{"compound": "free-standing HfO2 slab (parent phase: cubic Fm-3m, orientation: (111), cation layers: 5)", "system": "at +3% biaxial strain, bare, held to its symmetry", "method": "one-shot HSE06 on r²SCAN+rVV10 orbitals and geometries", "remark": "not checked against measurements", "energy of the equally strained crystal that it was cut from relative to the bulk monoclinic (P21/c) phase without strain [meV per cation]": 295.2}